Calculated properties

HfMgO₆PbSr (space group Pmm2, #25), on the lattice of SrMgHfTiO6
functional: DFT (PBEsol)
remark: doubtful
harmonic average of the effective mass of holes over crystal directions: 1.232 m_e

Ba₃Hf₂O₉Zr (space group Cmmm, #65)
functional: LDA+U
remark: doubtful
harmonic average of the effective mass of holes over crystal directions: 1.155 m_e

O₉Pb₃SnZr₂ (space group Pm, #6)
functional: DFT (PBEsol)
harmonic average of the effective mass of holes over crystal directions: 0.770 m_e

cubic perovskite calcium hafnate, at 4 GPa
functional: rVV10
remark: doubtful
harmonic average of the effective mass of holes over crystal directions: 1.264 m_e

GeHfMg₂O₆ (space group R3, #146), +2.25% biaxial strain in the (0001) plane, other dimensions held
functional: DFT (PBE)
remark: doubtful
harmonic average of the effective mass of holes over crystal directions: 1.151 m_e
strain energy per atom: 13.58 meV/atom

Al3SbAs2O12 (space group C2)
functional: DFT (PBEsol)
remark: doubtful
harmonic average of the effective mass of holes over crystal directions: 4.155 m_e

O₆PbSr₂Ti (space group I4/m, #87)
functional: RPBE
remark: doubtful
harmonic average of the effective mass of holes over crystal directions: 2.372 m_e

HfZrO₄ (HZO) (space group Pmmn, #59), -1.6% biaxial strain in the (001) plane
functional: DFT (PBE)
harmonic average of the effective mass of holes over crystal directions: 1.221 m_e
strain energy per atom: 10.69 meV/atom
avg. in-plane stress (+ = tension): -9.217 GPa

MoS₈W₃ (space group Imm2, #44), -1% uniaxial strain along [100]
functional: optB88-vdW
harmonic average of the effective mass of holes over crystal directions: 0.729 m_e
strain energy per atom: 1.308 meV/atom
uniaxial stress (+ tensile, − compressive): -2.320 GPa

LaGaTe3 (space group P3m1)
functional: PBE+D3(BJ)
harmonic average of the effective mass of holes over crystal directions: 0.535 m_e
Hill-averaged shear modulus GH: 13.73 GPa
E_Hill: 36.02 GPa
elastic stiffness c11: 51.51 GPa
elastic stiffness c12: 22.66 GPa

Zn4SnSe4Te (space group R3m)
functional: rev-vdW-DF2
harmonic average of the effective mass of holes over crystal directions: 0.564 m_e

GaAl2PAs2 (space group P3m1), -1.5% uniaxial strain along [0001]
functional: DFT (PBE)
harmonic average of the effective mass of holes over crystal directions: 0.193 m_e
strain energy per atom: 2.154 meV/atom
uniaxial stress (+ tensile, − compressive): -1.982 GPa

Al₂SSe (space group P6̄m2, #187)
functional: PBE+D3(BJ)
harmonic average of the effective mass of holes over crystal directions: 0.514 m_e
Hill-averaged shear modulus GH: 19.76 GPa
E_Hill: 49.35 GPa
elastic stiffness c11: 102.0 GPa
elastic stiffness c12: 27.10 GPa

Sr2HfTiO6 (space group P4/mmm), +3% uniaxial strain along [100], other dimensions held
functional: DFT (PBE)
harmonic average of the effective mass of holes over crystal directions: 1.278 m_e

SSe₆TeW₄ (space group Cm, #8)
functional: optB88-vdW
harmonic average of the effective mass of holes over crystal directions: 0.897 m_e

GeO₈Sn₂Ti (space group Cmm2, #35), on the lattice of HfSn2GeO8
functional: LDA+U
harmonic average of the effective mass of holes over crystal directions: 1.589 m_e

RuSSb (space group P2₁/c, #14), +0.75% uniaxial strain along [010]
functional: DFT (PBE)
harmonic average of the effective mass of holes over crystal directions: 0.601 m_e

ScAlO3 (space group C2/m), +3% biaxial strain in the (001) plane
functional: DFT (PBEsol)
harmonic average of the effective mass of holes over crystal directions: 2.215 m_e
strain energy per atom: 19.83 meV/atom
avg. in-plane stress (+ = tension): 9.377 GPa

Ge₅N₈Si (space group R3̄m, #166), -2.4% uniaxial strain along [1-100]
functional: rSCAN
remark: doubtful
harmonic average of the effective mass of holes over crystal directions: 0.782 m_e

Sc3InN4 (space group C2/m), +0.75% biaxial strain in the (001) plane
functional: r2SCAN meta-GGA
harmonic average of the effective mass of holes over crystal directions: 0.600 m_e

B6N5Sb (space group R32)
functional: rev-vdW-DF2
harmonic average of the effective mass of holes over crystal directions: 0.353 m_e

AgKO (space group I4/mmm, #139)
functional: PBE+D4
harmonic average of the effective mass of holes over crystal directions: 2.827 m_e

high-pressure delta-vanadium pentoxide
functional: DFT (PBEsol)
harmonic average of the effective mass of holes over crystal directions: 1.849 m_e

ScAlGa2N4 (space group Pm)
functional: DFT (PBEsol)
harmonic average of the effective mass of holes over crystal directions: 1.374 m_e